We ran DD-PBE0 on amorphous InGaZnO$_{4}$ with one O atom replaced by F (on O site, pre-defect bond distances to Ga/Zn/In = 1.86/1.97/2.21 Å) (remark: a learned potential made the glass; not checked against measurements; one site in one model; includes a lasting rearrangement of the glass) and found that its Fermi level, counted upwards from the conduction band minimum, at which the ion takes two electrons and parts into a neutral O vacancy and a distant ion (charge +1) is 0.21 eV.